Crystal  System  Method  Remark  Result
amorphous InGaZnO4 with a surface OH density of 6.9 nm⁻²  N atom (bonded to 2 C and In; accepting an H bond from O) of intact adsorbed In(NMe2)3, coverage 0.86 per nm²  HSE06 ΔSCF on r²SCAN+rVV10 geometries  not checked against measurements; one small patch, and a learned potential made the glass; the surface is metastable, as it has a lower form  core-level N 1s binding-energy shift (relative to N bonded to 2 C and In in gaseous In(NMe2)3) 0.33 eV
TiN(001)/m-HfO2(010)/TiN(001) (+7.5 O/nm²)  N atom (bonded to 5 Ti at 1.95 to 2.42 Å; 2.9 Å from the defect's centre; 0.3 Å into the electrode from the electrode's outer plane) at O on N's site (0.3 Å into the electrode from the electrode's outer plane) in a stack  r²SCAN ΔSCF  atoms' shifts narrowly missed their lab check; one small model of the interface  change in the same atom's N 1s binding energy on introducing the defect 0.21 eV
HfO2(-111) (monoclinic, clean surface)  N atom (bonded to 2 C and Zr; one of 2 alike) of intact adsorbed Zr(NMe2)4, coverage 0.76 per nm²  r²SCAN ΔSCF on r²SCAN+rVV10 geometries  not checked against measurements  N 1s core-level shift relative to N bonded to 2 C and Zr in gas-phase Zr(NMe2)4 -0.41 eV; N 1s initial-state CLS (vs. N bonded to 2 C and Zr in gas-phase TDMAZr) 0.53 eV; relaxation contribution to the N 1s BE shift relative to N bonded to 2 C and Zr in the free Zr(NMe2)4 molecule -0.94 eV
clean amorphous Al2O3  N atom (bonded to 2 H and C, and to Al of the surface) of intact adsorbed aniline, coverage 0.90 per nm²  r²SCAN ΔSCF on r²SCAN+rVV10 geometries  not checked against measurements; one small patch, and a learned potential made the glass  N 1s core-electron binding energy shift ΔCEBE relative to N with 2 H and C as bonded neighbours in aniline vapour 1.96 eV; initial-state part of the N 1s shift (relative to N bonded to 2 H and C in gaseous aniline) 2.71 eV; final-state (screening) part of the N 1s shift (relative to N bonded to 2 H and C in gaseous aniline) -0.75 eV
bare AlN(10-10)  N atom (in C4H12N2Sn; bonded to 2 C and Sn) of reacted Sn(NMe2)4 (split into C4H12N2Sn (on Al and N), C2H6N (on Al and N) and C2H6N (on Al)), coverage 0.59 per nm²  r²SCAN ΔSCF on r²SCAN+rVV10 geometries  not checked against measurements; other products may be lower  nitrogen 1s binding energy minus that of nitrogen bonded to 2 carbon atoms and one tin atom in gaseous Sn(NMe2)4 -1.36 eV; initial-state contribution to the N 1s core-level shift relative to N bonded to 2 C and Sn in gas-phase Sn(NMe2)4 -0.37 eV; screening part of the nitrogen 1s chemical shift, ref. N bound to 2 C and Sn in gaseous TDMASn -0.99 eV
GaN(10-10) with one OH adsorbed at each top-layer Ga site and one H at each top-layer N site  N atom (in C8H25HfN4; bonded to H, 2 C and Hf) of reacted Hf(NMe2)4 (split into C6H18HfN3 (on O) and C2H7N (with H from the slab, with no bond to the surface)), coverage 1.01 per nm²  HSE06 ΔSCF on r²SCAN+rVV10 geometries  not checked against measurements; other products may be lower  ΔE_B(N 1s) vs. N bonded to 2 C and 1 Hf in Hf(NMe2)4(g) 1.56 eV
TiO2(110) (rutile, clean surface)  N atom (in C6H14N; bonded to 2 C, and to Ti of the surface) of the adsorbed product of the step SiH3(NiPr2) → SiH3* + NiPr2*, coverage 0.87 per nm²  PBEsol ΔSCF on r²SCAN+rVV10 geometries  not checked against measurements; the product may have lower forms  N 1s core-electron binding energy shift (ΔCEBE) relative to N attached to 2 C and Si in an isolated SiH3(NiPr2) molecule -0.44 eV
bare TiN(100)  N atom (in C4H13N2Si; bonded to 2 C and Si) of the adsorbed product of the step SiH(NMe2)3 → SiH(NMe2)2* + NMe2*, coverage 0.86 per nm²  PBEsol ΔSCF on r²SCAN+rVV10 geometries  not checked against measurements; the program warned about the relaxation's electronic state; the product may have lower forms; the hole is probably overscreened in this small cell  N 1s CLS (ref.: N bonded to 2 C and Si in SiH(NMe2)3 gas, WF of adsorbate-free surface added) -1.94 eV
α-cristobalite SiO2(101) slab with single (Q3) silanols at a coverage of 4.9 nm⁻²  N atom (in C9H17HfN2O3; bonded to 2 C and Hf; accepting an H bond from O; one of 2 alike) of the adsorbed product of the step O-Hf(C5H5)(NMe2)2* + O3 → O-Hf(NMe2)2(C5H5O3)* (earlier: HfCp(NMe2)3 binds at O-H and loses NMe2 as HNMe2), coverage 0.61 per nm²  HSE06 ΔSCF on r²SCAN+rVV10 geometries  not checked against measurements; the product may have lower forms  N 1s CLS referenced to N bonded to 2 C and Hf in free CpHf(NMe2)3, average of 3 like atoms 0.66 eV
pristine p(2×2)-reconstructed Si(100) with buckled dimers  N atom (bonded to 2 C and Ta) of intact adsorbed Ta(NtBu)(NEt2)3, coverage 0.42 per nm²  r²SCAN ΔSCF on r²SCAN+rVV10 geometries  not checked against measurements; at best metastable, as a reacted form is lower  ΔBE N 1s (ref. N bonded to 2 C and Ta in gaseous Ta(NtBu)(NEt2)3) 0.49 eV; initial-state part of the N 1s shift (relative to N bonded to 2 C and Ta in gaseous Ta(NtBu)(NEt2)3) 2.01 eV; final-state (screening) part of the N 1s shift (relative to N bonded to 2 C and Ta in gaseous Ta(NtBu)(NEt2)3) -1.52 eV
bare, unpassivated NiSi(010) (space group No. 62, Pnma setting, b shortest)  N atom (bonded to 2 C and Si) of intact adsorbed SiH2(NEt2)2, coverage 0.44 per nm²  r²SCAN ΔSCF on r²SCAN+rVV10 geometries  not checked against measurements; the thin slab distorts; the surface is metastable, as it has a lower form  core-level N 1s binding-energy shift (relative to N bonded to 2 C and Si in gaseous SiH2(NEt2)2, after adding the adsorbate-free surface's work function) -0.12 eV; initial-state part of the N 1s shift (relative to N bonded to 2 C and Si in gaseous SiH2(NEt2)2, after adding the adsorbate-free surface's work function) 1.67 eV; final-state (screening) part of the N 1s shift (relative to N bonded to 2 C and Si in gaseous SiH2(NEt2)2, after adding the adsorbate-free surface's work function) -1.79 eV
pristine rhodium (111) substrate  N atom (bonded to H, and to 3 Rh of the surface) of intact adsorbed NH, coverage 1.01 per nm²  RPBE ΔSCF on r²SCAN+rVV10 geometries  not checked against measurements  shift in N 1s core ionisation energy (binding energy plus adsorbate-free surface work function) relative to nitrogen attached to 3 H in NH3 gas -2.83 eV
hydroxylated m-ZrO2(-111) slab with 4.5 bridge-bonded OH per nm² of surface  N atom (in C7H10NZr; bonded to 2 C and Zr, and to Zr of the surface) of the adsorbed product of the step O-Zr(C5H5)(NMe2)2* → O-Zr(C5H5)(NMeCH2)* + HNMe2 (earlier: ZrCp(NMe2)3 binds at O-H and loses NMe2 as HNMe2), coverage 0.75 per nm²  r²SCAN ΔSCF on r²SCAN+rVV10 geometries  not checked against measurements; the product may have lower forms  N 1s chemical shift relative to N bonded to 2 C and Zr in gaseous cyclopentadienyltris(dimethylamido)zirconium, averaged over 3 such atoms -0.56 eV; initial-state part of the N 1s shift (relative to N bonded to 2 C and Zr in gaseous ZrCp(NMe2)3, a mean over 3 such atoms) 0.57 eV; final-state (screening) part of the N 1s shift (relative to N bonded to 2 C and Zr in gaseous ZrCp(NMe2)3, a mean over 3 such atoms) -1.13 eV
Si3N4 on the polar planes of GaN  N atom (bonded to 1 N at 1.64 Å, 2 Si at 1.78 to 1.82 Å and 1 Ga at 2.06 Å; 2.7 Å from the defect's centre; 1.3 Å into the amorphous Si3N4 from the interface at the Ga face (0001) of GaN) at an N dangling bond (backed by two Si and one Ga) (charge +1; 1.3 Å into the amorphous Si3N4 from the interface at the Ga face (0001) of GaN) in a stack  HSE06 ΔSCF  atoms' shifts narrowly missed their lab check; one small model of the interface; includes a wider rearrangement of the stack; includes this model's interface dipole  N 1s core-level shift relative to the mean binding energy inside defect-free GaN 2.05 eV
a-ZrO2 between two TiN(001) contacts (5.2 extra O/nm²)  N atom (bonded to 5 Ti at 2.06 to 2.15 Å; 3.1 Å from the defect's centre; in the electrode's outer plane) at N on O's site (2.0 Å into the amorphous ZrO2 from the electrode's outer plane) in a stack  LAK ΔSCF on r²SCAN geometries  atoms' shifts narrowly missed their lab check; one small model of the interface  change in the same atom's N 1s binding energy on introducing the defect -0.12 eV
pristine p(2×2)-reconstructed Ge(100) with buckled dimers  N atom (bonded to H and 2 Si, and to Ge of the surface) of intact adsorbed SiMe3(NHSiMe3), coverage 0.78 per nm²  PBEsol ΔSCF on r²SCAN+rVV10 geometries  not checked against measurements  core-level N 1s binding-energy shift relative to N bonded to H and 2 Si in gaseous SiMe3(NHSiMe3) 0.56 eV
Si3N4(0001) (β phase, OH: 6.0 nm⁻², NH: 6.0 nm⁻²)  N atom (in C8H25N4Ti; bonded to 2 C and Ti; one of 3 alike) of reacted Ti(NMe2)4 (turned into C8H25N4Ti (with H from the slab, on O)), coverage 0.67 per nm²  r²SCAN ΔSCF on r²SCAN+rVV10 geometries  not checked against measurements; the surface is metastable, as it has a lower form; other products may be lower  N 1s core-electron binding energy shift ΔCEBE relative to N with 2 C and Ti as bonded neighbours in Ti(NMe2)4 vapour 0.07 eV; initial-state part of the N 1s shift (relative to N bonded to 2 C and Ti in gaseous Ti(NMe2)4) 0.99 eV; final-state (screening) part of the N 1s shift (relative to N bonded to 2 C and Ti in gaseous Ti(NMe2)4) -0.92 eV
Si3N4/Si(111) stack  N atom (bonded to 3 Si at 1.71 to 1.76 Å; 3.9 Å from the defect's centre; 4.3 Å into the amorphous Si3N4 from the interface) at an N vacancy (charge +1; 3.6 Å into the amorphous Si3N4 from the interface) in a stack  r²SCAN ΔSCF on HSE06 geometries  atoms' shifts narrowly missed their lab check; one small model of the interface; atoms move off their sites  nitrogen 1s binding energy minus its average over the interior of the amorphous Si3N4 lacking the defect 0.77 eV
Si4O5N2/Si(001) stack  N atom (bonded to 3 Si at 1.72 to 1.77 Å; 3.3 Å from the defect's centre; 4.0 Å into the amorphous Si4O5N2 from the interface) at an N dangling bond (backed by two Si) with S in place of the N (charge 0; 4.0 Å into the amorphous Si4O5N2 from the interface) in a stack  PBEsol ΔSCF on HSE06 geometries  atoms' shifts narrowly missed their lab check; one small model of the interface  nitrogen 1s binding energy minus its average over the interior of the amorphous Si4O5N2 lacking the defect -0.01 eV; N 1s core-level shift in the initial-state approximation, relative to the average for atoms inside the amorphous Si4O5N2 in the absence of the defect 0.24 eV; N 1s final-state shift, referenced to the mean peak position in the interior of the pristine amorphous Si4O5N2 -0.25 eV
hexagonal BN  complex formed by C at the N position and a B-on-N antisite defect, at the measured lattice, charge -1, atom: N with 3 B at 1.40 to 1.45 Å, 2.6 Å from the defect  HSE06 ΔSCF on r²SCAN geometries  such values missed their lab check  binding-energy shift of the N 1s photoemission peak from its position in the defect-free material -1.65 eV
bare Cu(100)  N atom (in C6H18N3Sn; bonded to 2 C and Sn, and to Cu of the surface) of reacted Sn(NMe2)4 (split into C6H18N3Sn (on Cu) and C2H6N (on Cu)), coverage 0.99 per nm²  RPBE ΔSCF on r²SCAN+rVV10 geometries  not checked against measurements; other products may be lower  vacuum-referenced N 1s binding-energy shift (using the adsorbate-free surface work function) relative to N bonded to 2 C and Sn in gaseous Sn(NMe2)4 -0.88 eV
pseudomorphic Al0.25Ga0.75N on GaN(0001)  N atom (bonded to 3 Ga at 1.91 to 1.97 Å and 1 Al at 1.93 Å; 2.3 Å from the defect's centre; 1.6 Å into the Al0.25Ga0.75N from the interface at the N face (000-1) of GaN) at interstitial H (charge -1; 0.3 Å into the Al0.25Ga0.75N from the interface at the N face (000-1) of GaN) in a stack  HSE06 ΔSCF  atoms' shifts narrowly missed their lab check; one small model of the interface; the alloy is an ordered stand-in; includes this model's interface dipole  N 1s core-level shift relative to the mean binding energy inside defect-free GaN -0.89 eV
amorphous HfO2/amorphous SiO2 stack sandwiched between TiN(001) electrodes with 1.7 additional oxygen atoms/nm²  N atom (bonded to 4 Ti at 2.04 to 2.20 Å and 1 Hf at 2.30 Å; 2.1 Å from the defect's centre; in the electrode's outer plane against the amorphous HfO2) at a Ti vacancy (in the electrode's outer plane against the amorphous HfO2) in a stack  LAK ΔSCF on r²SCAN geometries  atoms' shifts narrowly missed their lab check; one small model of the interface; the stack has a lower, rebuilt form  change in the same atom's N 1s binding energy on introducing the defect -0.60 eV